Simulation summary

At the GGA-PBE level, the (0001) surface plane of 4H-germanium (space group P63/mmc, No. 194) (20.0 Å film, hydrogen-capped) shows a surface formation energy with respect to the bulk and H2 molecules of 0.280 J/m2.